Calculated properties

the polar Pca2₁ phase of HfO2 doped with N on 3.12% of anion sites and compensated by vacancies on 1.56% of O sites ((111) film at 0% biaxial strain, Hf32O61N2 cell, lowest unconstrained path found for polarization reversal in 32 formula units) was studied in DFT-LDA (remark: not checked against measurements), where its energy barrier for polarization reversal equals 53.3 meV per formula unit.
Within DFT (PBEsol), (Mg, Hf)-codoped w-GaN with Mg on 16.7% and Hf on 16.7% of cation sites ((0001) film under +2% biaxial strain, one quasirandom Ga32Mg8Hf8N48 supercell, lowest of the unconstrained polarization-reversal paths found, 48 f.u. reversed) (remark: not checked against measurements) is found to have an energy barrier for polarization reversal of 76.1 meV per formula unit.
Within DFT-LDA, the noncentrosymmetric orthorhombic Pca2₁ polymorph of ZrO2 (+1% biaxially strained (011) film, homogeneous polarization reversal along the T-phase path) (remark: not checked against measurements) is found to have an energy barrier for polarization reversal of 45.1 meV per formula unit and a spontaneous polarisation along c, taken as half the switched charge of 54.4 μC/cm².
Within r2SCAN+rVV10, HfO2:Sc (Pca2₁, 6.25% cation-site substitution, 1.56% of O sites vacant for charge balance) (uniform cation-plane-crossing switching path through Pbcm (oxygen crosses), (111) film, ε_biax = -1%, one quasirandom Hf30Sc2O63 cell) (remark: not checked against measurements) is found to have an energy barrier for polarization reversal of 162.4 meV per formula unit, an energy difference between the reversed and initial states at fixed dopant positions of 4.7 meV per formula unit, a spontaneous polarisation along c, taken as half the switched charge of 66.8 μC/cm² and a spontaneous polarisation normal to the film surface, P_s,⊥ of 39.3 μC/cm².